First-principles data

formula; case; functional; remark; result
a Si vacancy near the interface of pseudomorphic Si0.75Ge0.25 on Si(001); 7.6 Å into the Si0.75Ge0.25 from interface 1, at a site bonded to 1 Ge + 3 Si, Fermi level at the VBM of Si0.75Ge0.25, against Si; HSE06; "one site in one model; not checked against measurements"; "formation energy (charge +2) 4.06 eV; formation energy (charge +1) 3.86 eV; formation energy (charge 0) 3.73 eV; formation energy (charge -1) 4.30 eV; formation energy (charge -2) 5.05 eV"
O-precovered Rh(211) (16.9 O per nm²) with adsorbed CH; cell cross-section 1.07 nm^2; optB88-vdW//rev-vdW-DF2; "the same calculation in rev-vdW-DF2 missed its lab check on clean surfaces; the surface itself rearranges; an adsorbed state may be short-lived; the layer has a lower arrangement that the search missed; may include a further rebuilding of the surface; the layer is metastable"; "formation energy (against CH4(g) and H2(g)) 1.52 eV; change in adsorption energy from the clean surface (positive if weaker) 0.87 eV"
interstitial fluorine in amorphous indium gallium zinc oxide (In:Ga:Zn = 1:1:2); site occupied as fluoride at defect charge -1, F bound 1.90 Å from Ga and 2.22 Å from In, electron chemical potential at the CBM, ½F2 reference state; HSE06 (relaxed in HSE06); "a learned potential made the glass; not checked against measurements; one site in one model; includes a lasting rearrangement of the glass"; formation energy (charge -1) -3.02 eV
CH3NCH adsorbed on Si/Ti-terminated Ti5Si3(0001); -; RPBE//rev-vdW-DF2; "the same calculation in rev-vdW-DF2 missed its lab check; its magnetic state may differ from rev-vdW-DF2's; the program warned about an electronic state"; formation energy (against CH4(g), NH3(g) and H2(g)) 1.47 eV
adsorbed CH2CC on Cu(111); -; RPBE//rev-vdW-DF2; the same calculation in rev-vdW-DF2 missed its lab check; formation energy (against CH4(g) and H2(g)) 6.01 eV
N on O's site in amorphous In-Zn oxide (In:Zn = 1:2); at an O site originally bonded to Zn at 2.00 Å, In at 2.08 Å, Zn at 2.09 Å, In at 2.09 Å, Fermi level at the conduction band minimum, against ½N2 and ½O2; r²SCAN; "a learned potential made the glass; not checked against measurements, and a related check on crystals missed; a single hole may be bound too weakly; one site in one model; may include the glass's own relaxation; includes a lasting rearrangement of the glass"; formation energy (charge 0) 4.61 eV
SiBr2N(CH3)2 adsorbed on Si-terminated ZrSi2(021) (axes c < a < b); -; optB88-vdW//rev-vdW-DF2; the same calculation in rev-vdW-DF2 missed its lab check; formation energy (against CH4(g), NH3(g), SiH4(g), HBr(g) and H2(g)) -1.68 eV
AlH(acac) on IrAl(110) terminated by both Al and Ir; acac: acetylacetonate; r²SCAN+rVV10//rev-vdW-DF2; "the same calculation in rev-vdW-DF2 missed its lab check; a bond is so stretched that an adsorbate may be little more than its pieces"; formation energy (against Al(s), CH4(g), H2O(g) and H2(g)) 1.22 eV
CH3C(CH)CHC(C)CH2 adsorbed on Ru(10-15); -; rev-vdW-DF2; this method missed its lab check; formation energy (against CH4(g) and H2(g)) 4.60 eV
missing oxygen atom in amorphous In-Ga-Zn oxide with In, Ga and Zn in the atomic ratio 3:2:1; site-averaged, E_F at the CBM, relative to ½O2; r²SCAN; "a learned potential made the glass; not checked against measurements"; formation energy (charge +2) 2.84 eV
SiCH3 adsorbed on the O-precovered (7.7 nm⁻²), Co/Si-terminated CoSi(100) surface; cell cross-section 1.17 nm^2; rev-vdW-DF2; "this method missed its lab check on clean surfaces; the surface itself rearranges; the layer rearranges into a lower form than its reference"; "formation energy (against CH4(g), SiH4(g) and H2(g)) -0.63 eV; change in adsorption energy from the clean surface (positive if weaker) -0.30 eV"
molecule of N2 occupying an interstice of a low-density amorphous InGaZnO4 network (mass density 5.24 g/cm³); site beside a cavity, molecular N2 when q = 0, no metal–N bond at either end, n-type limit with E_F at the CBM, vs. N2 gas; DD-PBE0; "a learned potential made the glass; not checked against measurements; without dispersion; one site in one model"; formation energy (charge 0) 0.00 eV